Computed values

[DFT (r2SCAN)] rhombohedral La2Zn12Al5 (space group R-3m): width of the photon-energy range with hyperbolic dispersion = 0.00 eV, average interband dielectric loss factor ε″ over the 800–2500 nm band = 61
[DFT (r2SCAN)] AgAl4 (space group Immm): width of the photon-energy range with hyperbolic dispersion = 0.00 eV, average interband dielectric loss factor ε″ over the 800–2500 nm band = 48
[DFT (r2SCAN)] ZrTiCSb (space group P-3m1): width of the photon-energy range with hyperbolic dispersion = 0.00 eV, average interband dielectric loss factor ε″ over the 800–2500 nm band = 35
[DFT (r2SCAN)] La4RhIrAu2 (space group P2/m): width of the photon-energy range with hyperbolic dispersion = 0.00 eV, average interband dielectric loss factor ε″ over the 800–2500 nm band = 24
[r²SCAN+rVV10] monoclinic La4TeSeS2 (space group P2/m): width of the photon-energy range with hyperbolic dispersion = 0.08 eV, average interband dielectric loss factor ε″ over the 800–2500 nm band = 29
[DFT (r2SCAN)] rhombohedral Sr2YMg9 (space group R-3m): width of the photon-energy range with hyperbolic dispersion = 0.00 eV, average interband dielectric loss factor ε″ over the 800–2500 nm band = 41
[DFT (r2SCAN)] orthorhombic VRu2Rh5 (space group Fmm2): width of the photon-energy range with hyperbolic dispersion = 0.00 eV, average interband dielectric loss factor ε″ over the 800–2500 nm band = 89
[DFT (r2SCAN)] tetragonal Ca5MgZn (space group P4/mmm): width of the photon-energy range with hyperbolic dispersion = 0.00 eV, average interband dielectric loss factor ε″ over the 800–2500 nm band = 31
[DFT (r2SCAN)] MnCo5Ga2 (space group I4/mmm): width of the photon-energy range with hyperbolic dispersion = 0.00 eV, average interband dielectric loss factor ε″ over the 800–2500 nm band = 34
[DFT (r2SCAN)] orthorhombic Au6SnBi (space group Pmm2): width of the photon-energy range with hyperbolic dispersion = 0.00 eV, average interband dielectric loss factor ε″ over the 800–2500 nm band = 55
[DFT (r2SCAN)] orthorhombic CuZn2Ga (space group Pmmn): width of the photon-energy range with hyperbolic dispersion = 0.00 eV, average interband dielectric loss factor ε″ over the 800–2500 nm band = 51
[DFT (r2SCAN)] tetragonal YPdSb2 (space group P4/nmm): width of the photon-energy range with hyperbolic dispersion = 0.00 eV, average interband dielectric loss factor ε″ over the 800–2500 nm band = 38
[DFT (r2SCAN)] orthorhombic Y5PtGa2 (space group Pbam): width of the photon-energy range with hyperbolic dispersion = 0.00 eV, average interband dielectric loss factor ε″ over the 800–2500 nm band = 34
[DFT (r2SCAN)] orthorhombic Ag5Sn3 (space group Cmcm): width of the photon-energy range with hyperbolic dispersion = 0.00 eV, average interband dielectric loss factor ε″ over the 800–2500 nm band = 67
[DFT (r2SCAN)] hexagonal SmAuGe (space group P63mc): width of the photon-energy range with hyperbolic dispersion = 0.00 eV, average interband dielectric loss factor ε″ over the 800–2500 nm band = 16
[DFT (r2SCAN)] Ti3Rh2Cu (space group Cmmm): width of the photon-energy range with hyperbolic dispersion = 0.00 eV, average interband dielectric loss factor ε″ over the 800–2500 nm band = 48